First-principles data

With optB86b-vdW on r2SCAN geometries, we obtain for Pd in solid solution in molybdenum monocarbide in P-6m2 (element-rich limits at μi = μi(pure element) or where a vacancy formation energy reaches zero, other compounds neglected) (remark: the same calculation in r2SCAN missed its lab check; this route is in doubt) an activation energy for C-vacancy-mediated diffusion at equilibrium under Mo-rich conditions, referenced to the most stable site of 6.92 eV and an equilibrium activation energy Q for diffusion via C vacancies in the C-rich limit, measured from its lowest-energy site of 8.27 eV.

With r²SCAN, we obtain for Cd in solid solution in tantalum monocarbide in Fm-3m (element-rich limits at μi = μi(pure element) or where a vacancy formation energy reaches zero, other compounds neglected) (remark: this method missed its lab check) an activation energy for C-vacancy-mediated diffusion at equilibrium under Ta-rich conditions, referenced to the most stable site of 5.81 eV and an equilibrium activation energy Q for diffusion via C vacancies in the C-rich limit, measured from its lowest-energy site of 7.70 eV.

With r²SCAN, we obtain for dissolved In in ZrC in Fm-3m (rich limits set by the pure elements or spontaneous vacancies, ignoring other compounds) (remark: this method missed its lab check) an activation energy for C-vacancy-mediated diffusion at equilibrium under Zr-rich conditions, referenced to the most stable site of 3.31 eV and an equilibrium activation energy Q for diffusion via C vacancies in the C-rich limit, measured from its lowest-energy site of 6.35 eV.